r²SCAN+U gives BaNi4O8 (#166) a strongest infrared line of 532 cm⁻¹, a strength of the strongest infrared line of 3897 km/mol per formula unit, a strength per volume of all the infrared lines of 40.74 km/mol per Å³, a share of the strongest infrared line in the strength of all of 54 % and a highest vibration at Γ, without the longitudinal shift of 650 cm⁻¹.
DFT-r2SCAN gives MgFeCr4O8 (#216) (remark: with a line 92% as strong at 396 cm⁻¹) a strongest infrared line of 513 cm⁻¹.
r²SCAN+U gives Cu2MoO4 (#141) a strongest infrared line of 887 cm⁻¹, a strength of the strongest infrared line of 2179 km/mol per formula unit, a strength per volume of all the infrared lines of 35.23 km/mol per Å³, a share of the strongest infrared line in the strength of all of 60 % and a highest vibration at Γ, without the longitudinal shift of 937 cm⁻¹.
DFT-r2SCAN predicts that Ca3UO6 (R-3) has a strongest infrared line of 508 cm⁻¹, a strength of the strongest infrared line of 2573 km/mol per formula unit, a strength per volume of all the infrared lines of 49.60 km/mol per Å³, a share of the strongest infrared line in the strength of all of 34 % and a highest vibration at Γ, without the longitudinal shift of 728 cm⁻¹.
r²SCAN+U predicts that KGdCuO3 (#71) (remark: with a line 89% as strong at 286 cm⁻¹) has a strongest infrared line of 369 cm⁻¹.
r²SCAN+U gives LiNiMnO4 (#74) a strongest infrared line of 455 cm⁻¹, a strength of the strongest infrared line of 1868 km/mol per formula unit, a strength per volume of all the infrared lines of 72.88 km/mol per Å³, a share of the strongest infrared line in the strength of all of 38 % and a highest vibration at Γ, without the longitudinal shift of 662 cm⁻¹.
r²SCAN+rVV10 predicts that RbSr2BiO5 (#14) (remark: with a line 80% as strong at 351 cm⁻¹) has a strongest infrared line of 271 cm⁻¹.